Relaxed structures from a DFT study of the reaction N-Ti(NMe2)3* + NH3 + NH3 → N-Ti(NH2)(NMe2)2* + HNMe2 + NH3 (co-reactant's ligand exchange; following N-H* + Ti(NMe2)4 → N-Ti(NMe2)3* + HNMe2; the grafted Ti is bonded to one NH of the surface) on β-Si3N4(0001) with 6.0 NH2 and 6.0 NH per nm²

They can include metastable forms, forms that only their symmetry keeps from distorting, and reference structures, such as a clean host or a free molecule. Many lattices were held, and may come from another functional. Learned potentials proposed many of the starting structures, and made any amorphous part.

A slab (6 C, 68 H, 74 N, 45 Si and 1 Ti atoms), relaxed in r2SCAN+rVV10 with the first 60 atoms held:
194
Lattice="13.1581 0 0 -6.5791 11.3953 0 0 0 27.5" pbc="T T F"
H 10.907 0.976 6
H 6.859 1.361 6
H 1.971 1.461 6
H 4.328 4.775 6
H 0.28 5.159 6
H 8.55 5.26 6
H -2.251 8.573 6
H 6.859 8.958 6
H 1.971 9.058 6
H 4.546 1.866 6.36
H -0.657 2.727 6.36
H 9.269 3.005 6.359
H -2.033 5.664 6.36
H 5.922 6.525 6.36
H 2.689 6.803 6.359
H 4.546 9.463 6.36
H -0.657 10.323 6.36
H -3.89 10.602 6.359
N 8.772 0 7.197
Si 10.487 0.212 7.197
Si 7.731 1.379 7.197
Si 1.52 2.207 7.197
N -0.203 2.392 7.197
N 4.609 2.426 7.197
N 8.752 2.779 7.197
N 2.193 3.798 7.197
Si 3.908 4.011 7.197
Si 1.152 5.177 7.197
Si 8.099 6.006 7.197
N -1.97 6.225 7.197
N 6.376 6.191 7.197
N 2.173 6.577 7.197
N -4.386 7.597 7.197
Si -2.672 7.809 7.197
Si 7.731 8.975 7.197
Si 1.52 9.804 7.197
N -0.203 9.989 7.197
N 4.609 10.023 7.197
N -4.406 10.375 7.197
N 4.386 0 8.649
N 10.985 1.02 8.649
N 1.97 1.372 8.649
N 6.783 1.406 8.649
Si 5.059 1.591 8.649
Si -1.152 2.42 8.649
Si 9.251 3.586 8.649
N -2.193 3.799 8.649
N 4.406 4.818 8.649
N 0.203 5.205 8.649
N 8.549 5.171 8.649
Si -1.52 5.389 8.649
Si 5.427 6.218 8.649
Si 2.672 7.384 8.649
N 4.386 7.597 8.649
N -2.173 8.617 8.649
N 1.97 8.969 8.649
N 6.782 9.003 8.649
Si 5.059 9.188 8.649
Si -1.152 10.017 8.649
Si -3.908 11.183 8.649
Si 10.489 0.197 10.095
Si 7.739 1.387 10.099
Si 1.509 2.21 10.099
N -0.216 2.394 10.091
N 4.613 2.412 10.092
N 8.761 2.79 10.092
N 2.192 3.802 10.132
Si 3.913 3.998 10.1
Si 1.159 5.193 10.103
Si 8.084 6.008 10.1
N -1.961 6.21 10.096
N 6.359 6.191 10.096
N 2.178 6.596 10.098
N -4.384 7.598 10.132
Si -2.662 7.797 10.1
Si 7.736 8.987 10.1
Si 1.507 9.8 10.114
N -0.218 9.987 10.094
N 4.614 10.007 10.095
N -4.4 10.388 10.092
N 2.192 11.392 10.125
N 10.987 1.004 11.54
N 6.794 1.425 11.55
Si -1.166 2.403 11.543
N 1.956 1.377 11.551
Si 5.076 1.584 11.551
Si 9.246 3.601 11.552
N -2.191 3.797 11.649
N 4.411 4.797 11.554
N 0.217 5.222 11.562
N 8.532 5.174 11.552
Si -1.503 5.384 11.558
Si 5.411 6.206 11.556
Si 2.659 7.407 11.564
N -2.156 8.594 11.555
N 1.943 8.976 11.582
N 6.789 9.013 11.551
Si 5.068 9.184 11.56
Si -1.156 10.007 11.558
Si -3.912 11.197 11.552
N -2.194 11.393 11.644
N 4.381 7.596 11.654
N -0.153 2.398 12.921
N 4.568 2.445 12.935
N 8.751 2.737 12.936
N -2.03 6.238 12.95
N 6.415 6.212 12.939
N 2.177 6.514 12.944
N -0.159 10.043 12.947
N 4.558 10.055 12.943
N -4.412 10.322 12.93
Si 10.469 0.236 13.003
Si 7.726 1.372 13.011
Si 1.542 2.2 13.016
Si 3.905 4.016 13.016
Si 1.155 5.148 13.024
Si 8.107 6.002 13.012
Si -2.69 7.82 13.008
Si 7.723 8.955 13.007
Si 1.543 9.814 13.075
N 8.771 0.015 13.153
N 2.199 3.786 13.182
N 8.768 7.589 13.17
H 4.163 1.81 13.623
H 9.513 2.672 13.614
H -2.547 5.611 13.574
H 2.942 6.459 13.619
H 6.081 6.896 13.62
H 4.139 9.434 13.638
H -3.65 10.266 13.608
H -0.473 10.785 13.577
H -0.576 2.956 13.654
N 10.889 1.156 14.405
N 6.739 1.295 14.426
N 2.084 1.371 14.429
N 4.345 4.913 14.42
N 8.685 5.176 14.418
H -0.705 5.589 14.407
H 1.743 8.012 14.36
N -2.257 8.763 14.381
N 6.722 8.878 14.41
H -1.311 9.117 14.42
N 0.222 5.183 14.48
N 1.992 8.994 14.518
H 6.049 9.622 14.529
H 1.777 0.42 14.577
H 11.879 1.241 14.595
H 6.082 2.045 14.592
H 8.385 4.219 14.551
H 5.325 5.121 14.56
H 0.229 4.365 15.072
H 10.411 0.75 15.206
H 7.245 1.04 15.266
H 2.089 1.911 15.284
H 3.899 4.609 15.274
H 8.613 5.711 15.274
H -2.659 8.531 15.278
H 7.218 8.693 15.273
H 0.461 6.761 15.805
H -0.714 10.514 15.829
H -0.546 8.015 15.907
H 2.531 6.361 16.146
H 5.333 10.91 16.185
N 0.281 7.617 16.344
H 4.845 9.209 16.339
Ti 1.961 9.227 16.486
C 4.743 10.2 16.789
C -0.694 10.567 16.919
N 3.349 10.586 16.869
H 4.06 6.238 17.017
C 2.997 6.509 17.123
H 5.597 0.202 17.189
H 10.456 1.227 17.161
H 0.016 7.335 17.291
H -1.484 9.902 17.317
N 0.605 10.226 17.439
H 8.775 0.804 17.55
C 9.804 0.443 17.582
N 2.859 7.875 17.582
H 2.546 5.783 17.826
H 5.219 10.172 17.785
H 10.101 0.345 18.644
H 4.721 7.844 18.594
C 3.658 8.081 18.768
C 0.66 10.412 18.868
H 1.174 7.412 19.015
H 3.595 9.116 19.108
H 7.067 0.069 19.152
H 1.634 10.117 19.266
N 0.319 6.977 19.366
H -0.114 9.815 19.381
H 3.327 7.43 19.598
H 0.572 6.064 19.728
H 0.008 7.529 20.157

A slab (6 C, 68 H, 74 N, 45 Si and 1 Ti atoms), relaxed in r2SCAN+rVV10 with the first 60 atoms held:
194
Lattice="13.1581 0 0 -6.5791 11.3953 0 0 0 27.5" pbc="T T F"
H 10.907 0.976 6
H 6.859 1.361 6
H 1.971 1.461 6
H 4.328 4.775 6
H 0.28 5.159 6
H 8.55 5.26 6
H -2.251 8.573 6
H 6.859 8.958 6
H 1.971 9.058 6
H 4.546 1.866 6.36
H -0.657 2.727 6.36
H 9.268 3.005 6.359
H -2.033 5.664 6.36
H 5.922 6.525 6.36
H 2.69 6.803 6.359
H 4.546 9.463 6.36
H -0.657 10.323 6.36
H -3.89 10.602 6.359
N 8.772 0 7.197
Si 10.487 0.212 7.197
Si 7.731 1.378 7.197
Si 1.52 2.207 7.197
N -0.203 2.392 7.197
N 4.609 2.426 7.197
N 8.752 2.779 7.197
N 2.193 3.798 7.197
Si 3.908 4.011 7.197
Si 1.152 5.177 7.197
Si 8.099 6.006 7.197
N -1.97 6.225 7.197
N 6.376 6.19 7.197
N 2.173 6.577 7.197
N -4.386 7.597 7.197
Si -2.672 7.809 7.197
Si 7.731 8.975 7.197
Si 1.52 9.804 7.197
N -0.203 9.989 7.197
N 4.609 10.023 7.197
N -4.406 10.375 7.197
N 4.386 0 8.649
N 10.985 1.02 8.649
N 1.97 1.372 8.649
N 6.782 1.406 8.649
Si 5.059 1.591 8.649
Si -1.152 2.42 8.649
Si 9.251 3.586 8.649
N -2.193 3.798 8.649
N 4.406 4.818 8.649
N 0.203 5.205 8.649
N 8.549 5.171 8.649
Si -1.52 5.39 8.649
Si 5.427 6.218 8.649
Si 2.672 7.384 8.649
N 4.386 7.597 8.649
N -2.173 8.617 8.649
N 1.97 8.969 8.649
N 6.782 9.003 8.649
Si 5.059 9.188 8.649
Si -1.152 10.017 8.649
Si -3.908 11.183 8.649
Si 10.489 0.197 10.095
Si 7.739 1.387 10.099
Si 1.509 2.21 10.1
N -0.216 2.394 10.091
N 4.612 2.412 10.093
N 8.762 2.79 10.092
N 2.192 3.801 10.132
Si 3.913 3.998 10.101
Si 1.158 5.193 10.104
Si 8.084 6.008 10.1
N -1.961 6.21 10.096
N 6.359 6.191 10.096
N 2.179 6.595 10.098
N -4.385 7.598 10.131
Si -2.662 7.797 10.1
Si 7.736 8.987 10.1
Si 1.507 9.8 10.114
N -0.218 9.987 10.095
N 4.614 10.007 10.095
N -4.4 10.388 10.093
N 2.192 11.392 10.125
N 10.988 1.003 11.54
N 6.793 1.425 11.549
Si -1.165 2.403 11.544
N 1.956 1.376 11.552
Si 5.076 1.584 11.551
Si 9.247 3.601 11.552
N -2.19 3.796 11.649
N 4.411 4.797 11.555
N 0.217 5.223 11.563
N 8.531 5.174 11.552
Si -1.503 5.383 11.558
Si 5.411 6.206 11.556
Si 2.659 7.406 11.564
N -2.157 8.594 11.555
N 1.943 8.976 11.581
N 6.789 9.013 11.552
Si 5.068 9.183 11.56
Si -1.156 10.006 11.558
Si -3.912 11.196 11.553
N -2.194 11.392 11.645
N 4.381 7.596 11.653
N -0.152 2.399 12.923
N 4.568 2.445 12.935
N 8.752 2.736 12.935
N -2.031 6.236 12.95
N 6.415 6.212 12.938
N 2.179 6.513 12.944
N -0.159 10.041 12.947
N 4.558 10.055 12.943
N -4.412 10.321 12.932
Si 10.468 0.235 13.003
Si 7.726 1.373 13.01
Si 1.543 2.2 13.017
Si 3.905 4.016 13.016
Si 1.156 5.149 13.024
Si 8.107 6.002 13.012
Si -2.691 7.819 13.007
Si 7.722 8.954 13.008
Si 1.543 9.814 13.074
N 8.77 0.015 13.151
N 2.199 3.787 13.184
N 8.767 7.589 13.169
H 4.163 1.811 13.624
H 9.515 2.669 13.612
H -2.55 5.61 13.573
H 2.945 6.457 13.618
H 6.081 6.896 13.619
H 4.142 9.434 13.639
H -3.65 10.265 13.61
H -0.475 10.782 13.577
H -0.57 2.967 13.651
N 10.884 1.156 14.404
N 6.741 1.298 14.425
N 2.089 1.37 14.429
N 4.346 4.914 14.421
N 8.684 5.175 14.418
H -0.709 5.58 14.411
H 1.752 8.011 14.359
N -2.259 8.759 14.382
N 6.721 8.875 14.411
H -1.306 9.097 14.423
H 8.388 4.216 14.548
N 0.221 5.184 14.479
N 1.995 8.995 14.516
H 6.051 9.622 14.534
H 1.779 0.419 14.575
H 11.874 1.25 14.595
H 6.088 2.052 14.592
H 5.325 5.122 14.56
H 0.25 4.379 15.087
H 10.407 0.75 15.205
H 7.249 1.044 15.265
H 2.087 1.909 15.285
H 3.9 4.61 15.276
H 8.614 5.707 15.276
H -2.654 8.509 15.277
H 7.214 8.681 15.273
H 0.463 6.777 15.773
H -0.702 10.518 15.783
H -0.543 8.026 15.943
H 2.531 6.355 16.182
H 5.335 10.923 16.183
N 0.296 7.615 16.343
H 4.845 9.223 16.341
Ti 1.964 9.236 16.481
C 4.744 10.215 16.788
C -0.693 10.585 16.872
N 3.349 10.599 16.863
H 4.071 6.254 17.038
H 5.603 0.225 17.127
H 10.45 1.243 17.156
C 3.007 6.523 17.151
H 0.055 7.302 17.287
H -1.494 9.932 17.269
N 0.597 10.238 17.413
H 8.77 0.813 17.544
C 9.801 0.456 17.576
N 2.865 7.895 17.59
H 5.217 10.19 17.784
H 2.568 5.806 17.871
H 10.098 0.359 18.638
H 4.722 7.881 18.613
C 3.658 8.121 18.776
C 0.635 10.433 18.841
H 1.165 7.452 19.035
H 7.041 0.092 19.116
H 3.594 9.163 19.097
H -0.147 9.842 19.349
H 1.604 10.137 19.252
N 0.326 6.968 19.357
H 3.323 7.485 19.615
H 0.623 6.083 19.752
H -0.062 7.514 20.118

A slab (6 C, 62 H, 72 N, 45 Si and 1 Ti atoms), relaxed in r2SCAN+rVV10 with the first 60 atoms held:
186
Lattice="13.1581 0 0 -6.5791 11.3953 0 0 0 27.5" pbc="T T F"
H 10.907 0.976 6
H 6.859 1.361 6
H 1.971 1.461 6
H 4.328 4.775 6
H 0.28 5.159 6
H 8.55 5.26 6
H -2.251 8.573 6
H 6.859 8.958 6
H 1.971 9.058 6
H 4.546 1.866 6.36
H -0.657 2.727 6.36
H 9.268 3.005 6.359
H -2.033 5.664 6.36
H 5.922 6.525 6.36
H 2.69 6.803 6.359
H 4.546 9.463 6.36
H -0.657 10.323 6.36
H -3.89 10.602 6.359
N 8.772 0 7.197
Si 10.487 0.212 7.197
Si 7.731 1.378 7.197
Si 1.52 2.207 7.197
N -0.203 2.392 7.197
N 4.609 2.426 7.197
N 8.752 2.779 7.197
N 2.193 3.798 7.197
Si 3.908 4.011 7.197
Si 1.152 5.177 7.197
Si 8.099 6.006 7.197
N -1.97 6.225 7.197
N 6.376 6.19 7.197
N 2.173 6.577 7.197
N -4.386 7.597 7.197
Si -2.672 7.809 7.197
Si 7.731 8.975 7.197
Si 1.52 9.804 7.197
N -0.203 9.989 7.197
N 4.609 10.023 7.197
N -4.406 10.375 7.197
N 4.386 0 8.649
N 10.985 1.02 8.649
N 1.97 1.372 8.649
N 6.782 1.406 8.649
Si 5.059 1.591 8.649
Si -1.152 2.42 8.649
Si 9.251 3.586 8.649
N -2.193 3.798 8.649
N 4.406 4.818 8.649
N 0.203 5.205 8.649
N 8.549 5.171 8.649
Si -1.52 5.39 8.649
Si 5.427 6.218 8.649
Si 2.672 7.384 8.649
N 4.386 7.597 8.649
N -2.173 8.617 8.649
N 1.97 8.969 8.649
N 6.782 9.003 8.649
Si 5.059 9.188 8.649
Si -1.152 10.017 8.649
Si -3.908 11.183 8.649
N 8.772 -0.001 10.131
Si 10.492 0.2 10.102
Si 7.739 1.39 10.101
Si 1.505 2.208 10.102
N -0.219 2.389 10.095
N 4.616 2.414 10.093
N 8.762 2.791 10.093
N 2.193 3.799 10.132
Si 3.913 3.999 10.101
Si 1.16 5.19 10.102
Si 8.085 6.006 10.101
N -1.961 6.21 10.094
N 6.36 6.19 10.095
N 2.181 6.593 10.098
N -4.387 7.597 10.13
Si -2.665 7.796 10.099
Si 7.737 8.988 10.1
Si 1.506 9.803 10.109
N -0.219 9.989 10.091
N 4.616 10.008 10.097
N -4.402 10.39 10.094
Si -1.17 10.01 11.545
N 4.381 0.004 11.638
N 10.994 0.996 11.558
N 1.948 1.377 11.557
N 6.795 1.428 11.553
Si 5.076 1.589 11.553
Si -1.161 2.402 11.558
Si 9.251 3.601 11.552
N -2.188 3.794 11.642
N 4.411 4.801 11.555
N 0.22 5.22 11.557
N 8.534 5.173 11.553
Si -1.501 5.38 11.552
Si 5.415 6.206 11.555
Si 2.663 7.405 11.562
N -2.167 8.598 11.551
N 1.943 8.975 11.573
N 6.793 9.019 11.555
Si 5.072 9.182 11.558
Si -3.914 11.201 11.554
N 4.384 7.596 11.652
N -0.158 2.418 12.942
N 4.561 2.45 12.935
N 8.762 2.729 12.934
N -2.014 6.242 12.932
N 6.425 6.22 12.934
N 2.181 6.522 12.948
N -0.174 10.045 12.921
N 4.548 10.043 12.943
N -4.397 10.318 12.936
Si 10.468 0.229 13.022
Si 7.727 1.373 13.015
Si 1.537 2.209 13.02
Si 3.899 4.022 13.015
Si 1.145 5.16 13.022
Si 8.12 6.002 13.016
Si -2.676 7.813 13.009
Si 7.734 8.953 13.009
Si 1.515 9.818 13.043
N 8.765 0.006 13.172
N 2.195 3.799 13.186
N -4.38 7.591 13.175
H 4.146 1.816 13.62
H 9.518 2.673 13.619
H -0.502 3.092 13.627
H -2.429 5.61 13.619
H 2.949 6.454 13.619
H 6.089 6.899 13.617
H 4.152 9.41 13.637
H -3.633 10.265 13.611
H -0.514 10.733 13.592
N 10.891 1.125 14.433
N 6.737 1.317 14.423
N 2.106 1.374 14.425
N 4.357 4.924 14.418
N 0.142 5.093 14.429
N 8.678 5.173 14.424
H 1.68 7.989 14.38
N -2.218 8.702 14.416
N 6.725 8.892 14.412
H 1.791 0.42 14.547
H 5.344 5.118 14.53
H -1.228 8.879 14.53
N 1.882 8.986 14.507
H 6.077 9.662 14.513
H 11.872 1.325 14.58
H 6.074 2.064 14.577
H 8.381 4.215 14.555
H -0.513 5.852 14.565
H 10.459 0.722 15.259
H 7.213 1.042 15.274
H 2.016 1.904 15.283
H 3.947 4.585 15.279
H 0.649 4.891 15.281
H 8.614 5.705 15.282
H -2.629 8.361 15.276
H 7.23 8.728 15.275
H -1.264 10.815 15.586
H 4.587 9.062 16.059
H 3.608 7.175 16.443
Ti 1.745 9.444 16.376
H 5.339 10.625 16.402
H 2.465 5.838 16.563
C -1.119 10.811 16.664
C 4.605 9.89 16.774
N 3.293 10.484 16.907
H 5.299 0.443 17.027
N 0.192 10.334 17.031
C 2.797 6.769 17.054
H -1.905 10.183 17.117
N 1.702 7.702 17.176
H 10.646 0.989 17.414
H 0.257 6.184 17.392
H 4.988 9.502 17.733
C 9.907 0.251 17.769
H 8.934 0.747 17.796
C 0.586 7.116 17.882
H -0.267 7.798 17.897
H 3.213 6.491 18.037
C 0.373 10.401 18.476
H 6.916 0.044 18.839
H 1.34 9.979 18.781
H 3.613 11.39 18.805
H 0.843 6.858 18.923
H -0.41 9.834 19.002

A slab (4 C, 58 H, 72 N, 45 Si and 1 Ti atoms), relaxed in r2SCAN+rVV10 with the first 60 atoms held:
180
Lattice="13.1581 0 0 -6.5791 11.3953 0 0 0 27.5" pbc="T T F"
H 10.907 0.976 6
H 6.859 1.361 6
H 1.971 1.461 6
H 4.328 4.775 6
H 0.28 5.159 6
H 8.55 5.26 6
H -2.251 8.573 6
H 6.859 8.958 6
H 1.971 9.058 6
H 4.546 1.866 6.36
H -0.657 2.727 6.36
H 9.269 3.005 6.359
H -2.033 5.664 6.36
H 5.922 6.525 6.36
H 2.689 6.803 6.359
H 4.546 9.463 6.36
H -0.657 10.323 6.36
H -3.89 10.602 6.359
N 8.772 0 7.197
Si 10.487 0.212 7.197
Si 7.731 1.379 7.197
Si 1.52 2.207 7.197
N -0.203 2.392 7.197
N 4.609 2.426 7.197
N 8.752 2.779 7.197
N 2.193 3.798 7.197
Si 3.908 4.011 7.197
Si 1.152 5.177 7.197
Si 8.099 6.006 7.197
N -1.97 6.225 7.197
N 6.376 6.191 7.197
N 2.173 6.577 7.197
N -4.386 7.597 7.197
Si -2.672 7.809 7.197
Si 7.731 8.975 7.197
Si 1.52 9.804 7.197
N -0.203 9.989 7.197
N 4.609 10.023 7.197
N -4.406 10.375 7.197
N 4.386 0 8.649
N 10.985 1.02 8.649
N 1.97 1.372 8.649
N 6.783 1.406 8.649
Si 5.059 1.591 8.649
Si -1.152 2.42 8.649
Si 9.251 3.586 8.649
N -2.193 3.799 8.649
N 4.406 4.818 8.649
N 0.203 5.205 8.649
N 8.549 5.171 8.649
Si -1.52 5.389 8.649
Si 5.427 6.218 8.649
Si 2.672 7.384 8.649
N 4.386 7.597 8.649
N -2.173 8.617 8.649
N 1.97 8.969 8.649
N 6.782 9.003 8.649
Si 5.059 9.188 8.649
Si -1.152 10.017 8.649
Si -3.908 11.183 8.649
Si 10.494 0.199 10.102
Si 7.739 1.386 10.1
Si 1.505 2.208 10.102
N -0.22 2.393 10.094
N 4.617 2.412 10.094
N 8.76 2.79 10.092
N 2.193 3.798 10.132
Si 3.914 3.997 10.101
Si 1.16 5.19 10.101
Si 8.085 6.009 10.099
N -1.961 6.211 10.094
N 6.36 6.19 10.093
N 2.182 6.592 10.096
N -4.385 7.598 10.129
Si -2.664 7.798 10.1
Si 7.738 8.988 10.102
Si 1.507 9.802 10.107
N -0.218 9.989 10.092
N 4.619 10.009 10.095
N -4.401 10.39 10.094
N 2.195 11.393 10.131
Si 9.244 3.605 11.546
N 4.383 0 11.642
N 10.993 1 11.556
N 1.948 1.374 11.557
N 6.797 1.417 11.552
Si 5.079 1.584 11.555
Si -1.164 2.407 11.556
N 4.413 4.798 11.554
N 0.217 5.22 11.557
N 8.535 5.178 11.55
Si -1.504 5.386 11.555
Si 5.416 6.206 11.554
Si 2.667 7.405 11.558
N 4.387 7.597 11.65
N -2.167 8.6 11.553
N 1.947 8.974 11.565
N 6.795 9.014 11.556
Si 5.076 9.184 11.557
Si -1.163 10.008 11.552
Si -3.914 11.197 11.556
N 10.964 3.798 11.65
N -0.155 2.439 12.939
N 4.571 2.447 12.937
N 8.733 2.734 12.925
N 6.423 6.214 12.935
N -2.019 6.25 12.936
N 2.192 6.511 12.939
N -0.161 10.032 12.93
N 4.568 10.056 12.935
N -4.407 10.321 12.939
Si 10.472 0.227 13.023
Si 7.718 1.358 13.021
Si 1.541 2.206 13.019
Si 3.905 4.017 13.015
Si 1.151 5.157 13.015
Si 8.117 6.008 13.012
Si -2.683 7.824 13.014
Si 7.721 8.959 13.021
Si 1.531 9.803 13.047
N 8.773 0.002 13.184
N 2.199 3.795 13.184
N -4.386 7.595 13.18
H 4.168 1.814 13.629
H 9.45 2.782 13.641
H -0.461 3.17 13.586
H -2.434 5.616 13.619
H 2.968 6.433 13.6
H 6.089 6.901 13.614
H -3.651 10.277 13.623
H -0.51 10.703 13.615
H 4.215 9.431 13.659
N 6.755 1.285 14.439
N 2.098 1.371 14.426
N 4.356 4.919 14.42
N 0.138 5.088 14.417
N 8.666 5.17 14.428
H 1.773 7.959 14.353
N -2.23 8.729 14.413
N 6.725 8.867 14.429
N 10.976 1.022 14.465
H 11.854 1.522 14.466
H 5.342 5.12 14.532
H -0.519 5.848 14.541
H -1.246 8.945 14.507
N 1.963 8.958 14.471
H 1.771 0.422 14.553
H 8.275 4.251 14.591
H 6.05 9.597 14.616
H 6.094 2.01 14.667
H 10.295 1.409 15.101
H 7.18 0.837 15.242
H 2.009 1.905 15.281
H 3.948 4.573 15.279
H 0.637 4.892 15.276
H 8.621 5.733 15.269
H -2.625 8.397 15.283
H 7.213 8.598 15.273
H 4.486 10.882 15.894
H 3.624 7.156 16.028
Ti 2.344 9.477 16.294
H -0.944 11.048 16.403
H 2.386 5.995 16.52
H -0.412 9.358 16.46
N 4.094 10.181 16.528
C 3.004 6.838 16.875
C -0.314 10.331 16.954
N 1.079 10.733 17.001
H 4.786 9.866 17.195
H 7.285 1.391 17.373
N 2.188 7.927 17.366
H 3.682 6.454 17.654
C 7.864 0.541 17.773
H 8.922 0.812 17.772
H -0.734 10.229 17.969
H 0.654 6.766 18.235
C 1.365 7.57 18.491
H 7.544 0.406 18.819
H 0.793 8.434 18.834
H 1.973 7.206 19.334

A slab (4 C, 58 H, 72 N, 45 Si and 1 Ti atoms), relaxed in r2SCAN+rVV10 with the first 60 atoms held:
180
Lattice="13.1581 0 0 -6.5791 11.3953 0 0 0 27.5" pbc="T T F"
H 10.907 0.976 6
H 6.859 1.361 6
H 1.971 1.461 6
H 4.328 4.775 6
H 0.28 5.159 6
H 8.55 5.26 6
H -2.251 8.573 6
H 6.859 8.958 6
H 1.971 9.058 6
H 4.546 1.866 6.36
H -0.657 2.727 6.36
H 9.269 3.005 6.359
H -2.033 5.664 6.36
H 5.922 6.525 6.36
H 2.689 6.803 6.359
H 4.546 9.463 6.36
H -0.657 10.323 6.36
H -3.89 10.602 6.359
N 8.772 0 7.197
Si 10.487 0.212 7.197
Si 7.731 1.379 7.197
Si 1.52 2.207 7.197
N -0.203 2.392 7.197
N 4.609 2.426 7.197
N 8.752 2.779 7.197
N 2.193 3.798 7.197
Si 3.908 4.011 7.197
Si 1.152 5.177 7.197
Si 8.099 6.006 7.197
N -1.97 6.225 7.197
N 6.376 6.191 7.197
N 2.173 6.577 7.197
N -4.386 7.597 7.197
Si -2.672 7.809 7.197
Si 7.731 8.975 7.197
Si 1.52 9.804 7.197
N -0.203 9.989 7.197
N 4.609 10.023 7.197
N -4.406 10.375 7.197
N 4.386 0 8.649
N 10.985 1.02 8.649
N 1.97 1.372 8.649
N 6.783 1.406 8.649
Si 5.059 1.591 8.649
Si -1.152 2.42 8.649
Si 9.251 3.586 8.649
N -2.193 3.799 8.649
N 4.406 4.818 8.649
N 0.203 5.205 8.649
N 8.549 5.171 8.649
Si -1.52 5.389 8.649
Si 5.427 6.218 8.649
Si 2.672 7.384 8.649
N 4.386 7.597 8.649
N -2.173 8.617 8.649
N 1.97 8.969 8.649
N 6.782 9.003 8.649
Si 5.059 9.188 8.649
Si -1.152 10.017 8.649
Si -3.908 11.183 8.649
Si 10.494 0.2 10.102
Si 7.739 1.386 10.101
Si 1.505 2.207 10.102
N -0.22 2.392 10.095
N 4.617 2.412 10.095
N 8.76 2.79 10.092
N 2.193 3.798 10.133
Si 3.914 3.997 10.1
Si 1.16 5.191 10.101
Si 8.085 6.01 10.098
N -1.961 6.211 10.094
N 6.36 6.19 10.093
N 2.182 6.592 10.096
N -4.386 7.598 10.13
Si -2.665 7.798 10.1
Si 7.737 8.988 10.102
Si 1.507 9.802 10.107
N -0.218 9.989 10.092
N 4.619 10.009 10.095
N -4.401 10.39 10.094
N 2.195 11.393 10.132
Si 9.244 3.604 11.547
N 4.383 0 11.643
N 10.993 1.001 11.556
N 1.948 1.375 11.557
N 6.797 1.416 11.553
Si 5.079 1.584 11.555
Si -1.164 2.407 11.556
N 4.413 4.799 11.554
N 0.217 5.22 11.556
N 8.535 5.178 11.55
Si -1.504 5.386 11.555
Si 5.416 6.206 11.554
Si 2.667 7.405 11.558
N 4.387 7.597 11.649
N -2.168 8.6 11.552
N 1.947 8.974 11.565
N 6.795 9.014 11.556
Si 5.075 9.185 11.557
Si -1.164 10.008 11.552
Si -3.914 11.197 11.556
N 10.964 3.798 11.651
N -0.155 2.439 12.94
N 4.571 2.448 12.937
N 8.732 2.733 12.926
N 6.422 6.215 12.935
N -2.02 6.251 12.935
N 2.192 6.511 12.939
N -0.162 10.031 12.93
N 4.568 10.056 12.935
N -4.408 10.321 12.939
Si 10.472 0.227 13.023
Si 7.718 1.358 13.023
Si 1.541 2.207 13.021
Si 3.905 4.017 13.014
Si 1.151 5.157 13.015
Si 8.116 6.008 13.012
Si -2.685 7.825 13.013
Si 7.72 8.96 13.021
Si 1.53 9.802 13.047
N 8.772 0.002 13.185
N 2.199 3.796 13.186
N 8.771 7.595 13.18
H 4.169 1.815 13.629
H 9.45 2.782 13.642
H -0.461 3.169 13.586
H -2.435 5.617 13.619
H 2.969 6.431 13.599
H 6.089 6.902 13.613
H -3.652 10.278 13.623
H -0.511 10.702 13.615
H 4.212 9.43 13.657
N 6.756 1.285 14.442
N 2.099 1.372 14.428
N 4.357 4.92 14.418
N 0.138 5.092 14.416
N 8.666 5.171 14.428
H 1.774 7.957 14.352
N -2.233 8.731 14.411
N 6.723 8.869 14.429
N 10.974 1.022 14.465
H 11.852 1.522 14.469
H 5.343 5.122 14.529
H -0.519 5.853 14.534
H -1.249 8.946 14.508
N 1.962 8.956 14.471
H 1.772 0.424 14.557
H 8.275 4.252 14.59
H 6.049 9.6 14.614
H 6.093 2.01 14.67
H 10.292 1.409 15.101
H 7.179 0.836 15.245
H 2.01 1.909 15.282
H 3.95 4.578 15.278
H 0.638 4.905 15.276
H 8.62 5.733 15.268
H -2.633 8.405 15.281
H 7.21 8.6 15.274
H 4.472 10.887 15.892
H 3.618 7.157 16.002
Ti 2.342 9.471 16.296
H -0.95 11.011 16.404
H -0.404 9.327 16.469
N 4.084 10.191 16.532
H 2.437 5.976 16.581
C 3.044 6.846 16.884
C -0.317 10.302 16.961
N 1.073 10.715 17.015
H 4.778 9.886 17.203
H 7.264 1.369 17.398
N 2.219 7.926 17.38
H 3.768 6.504 17.643
C 7.846 0.52 17.796
H 8.902 0.796 17.802
H -0.741 10.198 17.973
H 0.766 6.739 18.347
C 1.451 7.58 18.546
H 7.521 0.377 18.84
H 0.855 8.434 18.875
H 2.102 7.275 19.38
